Calculated properties

GGA-PBE gives a Ta atom occupying a Zr lattice site (site 1 of 2) in rhombohedral Zr4WC5 (space group R-3m) (site fraction 1/16) an a-axis length of 3.273 Å, a c lattice constant of 39.97 Å, a doped-site bond distance d_avg, averaged over the 6 nearest neighbours of 2.264 Å and a relative change in volume per atom of -0.530 %.
PBE+D3(BJ) predicts that I substituting for Se (site 2 of 5) in Hf3ZrSe5Te3 (space group Pm) (1 in 10) has an a-axis length of 6.542 Å, a b-axis length of 3.790 Å, a c lattice constant of 12.83 Å, a doped-site bond distance d_avg, averaged over the 3 nearest neighbours of 2.956 Å and a relative change in volume per atom of 1.740 %.
GGA-PBE predicts that tetragonal NbW2 (space group I4/mmm) has an a-axis length of 3.217 Å and a c lattice constant of 9.688 Å.
GGA-PBEsol predicts that Au substituting for Pd in ScPdSb (space group Imm2) (under +0.75% of biaxial strain in the (110) plane (on the ordered crystal's own axes), 1 in 8) has an a-axis length of 4.448 Å, a b-axis length of 4.482 Å, a c lattice constant of 6.339 Å, a doped-site bond distance d_avg, averaged over the 8 nearest neighbours of 2.791 Å and a relative change in volume per atom of 0.537 %.